First-principles data

Task: estimate the DD-r2SCANH result for monoclinic Mg2Cd2Zn2Te5S (space group C2, no. 5).
Answer: calculated band gap 2.5 eV

Task: estimate the r2SCAN+SOC result for tetragonal Ta3In (space group P4/mmm, no. 123).
Answer: calculated band gap 0.0 eV

Q: What does r2SCANh+SOC give for Zn2Y2Cu2As3P (space group Cm) (+2% biaxial strain in the (001) plane, other dimensions held)?
A: The calculated band gap is 0.6 eV.

Task: estimate the optB88-vdW result for orthorhombic Li3MgLa2Pd4 (space group C222, no. 21).
Answer: calculated band gap 0.0 eV

When IrO2 (rutile, P42/mnm) is measured, the band gap is 0 eV (metallic, no gap).
Task: estimate the vdW-DF3-opt2 result for pyrite-type IrO2.
Answer: calculated band gap 0.0 eV

Q: What does HSE06 give for orthorhombic MgIn2O4 (space group Cmcm, no. 63)?
A: The calculated band gap is 3.0 eV.

Task: estimate the PBE0 result for monoclinic LaY3Pd4O10 (space group Pm, no. 6) (biaxially strained by +2.4% in the (001) plane).
Answer: calculated band gap 3.5 eV

Task: estimate the r2SCAN+D3(BJ) result for SrBePH (space group P3m1) (on the lattice of CaBePH).
Answer: calculated band gap 1.6 eV

Q: What does PBEsol+SOC give for orthorhombic NiPdAg4 (space group Pmmm, no. 47)?
A: The calculated band gap is 0.0 eV.

Task: estimate the HSE06 result for In3GaN2As2 (space group Cm) (+1% biaxial strain in the (010) plane, other dimensions held).
Answer: calculated band gap 0.0 eV

Task: estimate the PBEsol+D3 result for tetragonal K2Mg2PBi (space group P4mm, no. 99).
Answer: calculated band gap 0.7 eV

Task: estimate the HSE06 result for tetragonal CuAuGa2S4 (space group I-4, no. 82) (fixed CuAuAl2S4 cell).
Answer: calculated band gap 1.7 eV

In the lab, PtGe2 (Pnnm) shows a band gap of 0 eV (metallic, no gap).
Q: What does HISS give for orthorhombic PtGe2 (space group Pnnm, no. 58)?
A: The calculated band gap is 0.0 eV.

Q: What does r2SCAN+rVV10 give for 1T-VSe2 (space group P-3m1, no. 164) (ε_[0001] = -2%, uniaxial)?
A: The calculated band gap is 0.0 eV.

Q: What does HLE17 give for orthorhombic Na2PdO2 (space group Cmc21, no. 36)?
A: The calculated band gap is 1.9 eV.

Task: estimate the r²SCAN result for SrMgS2 (space group P4/mmm).
Answer: calculated band gap 2.3 eV